Computed values

| compound | case | functional | remark | result |
|---|---|---|---|---|
| gaseous MoCp(allyl) | name: (allyl)(cyclopentadienyl)molybdenum | binary-encounter-Bethe (BEB) theory on Hartree-Fock orbitals with an ωB97M-V threshold | not checked against measurements; Hartree-Fock's electronic state may differ from DFT's; a ground state's spin is unsure | total electron-impact ionization cross section Q_ion(8 eV) 0.271 Å²; total electron-impact ionization cross section Q_ion(10 eV) 1.12 Å²; total electron-impact ionization cross section Q_ion(12 eV) 2.77 Å²; total electron-impact ionization cross section Q_ion(15 eV) 5.33 Å²; total electron-impact ionization cross section Q_ion(20 eV) 10.3 Å²; total electron-impact ionization cross section Q_ion(30 eV) 17.4 Å² |
| bare monoclinic HfO2(001) | etch step Cl2(g) → Cl (on 1 Hf and 1 O) + Cl (on 2 Hf) (Cl2 breaking its Cl-Cl bond), 1.06 nm² cell | r2SCAN+rVV10 | the saddle covers only a later part of the step; the saddle may be that of another motion; the surface is metastable, as it has a lower form | Cl-Cl distance at the transition state, a bond that the reaction breaks 3.21 Å; lower limit of the imaginary vibrational frequency at the transition state 71 cm⁻¹ |
| I loss from SiCl3I* to give SiCl3* and I* on Si-terminated C49-TiSi2(021) (a axis shortest, b axis longest) | - | harmonic transition-state theory on r2SCAN+rVV10//rev-vdW-DF2 | the same calculation in rev-vdW-DF2 missed its lab check on barriers | base-10 logarithm of the forward reaction rate constant in s⁻¹ at 200 °C 10.2; base-10 logarithm of the forward reaction rate constant in s⁻¹ at 300 °C 10.7; base-10 logarithm of the forward reaction rate constant in s⁻¹ at 400 °C 11.0; log10 of the reverse rate constant in s⁻¹ at 300 °C, per site at unit coverages -3.5; log10 of the reaction probability per gas-surface collision at 300 °C -2.7 |
| a 2-atom Pt cluster on bare GaN(10-10) | lowest form found, unreacted with the surface | DFT (PBEsol) | the same calculation in r2SCAN+rVV10 missed its lab check | Eb/n relative to isolated adatoms (positive = attractive) 0.30 eV; dissociation energy for loss of one atom as an isolated adatom 0.60 eV; excess energy per atom relative to the bulk metal 1.88 eV |